Calculated properties

Formula	Symmetry	Functional	Bulk modulus [GPa]
Hf3Ru2Ni	P4/mmm	MACE-MPA-0 (machine-learned potential)	165
Mg6La2Ge3	P-62m	PET-OMAD-S (machine-learned potential)	51